Simulation summary

MgPd2Sn (space group Fm-3m, #225) by PET-OMat-S (machine-learned potential) (remark: without LO-TO splitting) -> highest zone-center phonon 230 cm⁻¹
TaRhAl (space group Imma, #74), lattice fixed to that of TaCuAl by GGA-PBEsol (remark: without LO-TO splitting) -> highest zone-center phonon 545 cm⁻¹
CaAl2O4 (space group P2_1/m, #11) by r2SCAN+D3(BJ) (remark: without LO-TO splitting) -> highest zone-center phonon 768 cm⁻¹
BaCrF6 (space group R-3m, #166), at a pressure of 4 GPa by CHGNet 0.3.0 (machine-learned potential) (remark: without LO-TO splitting) -> highest zone-center phonon 574 cm⁻¹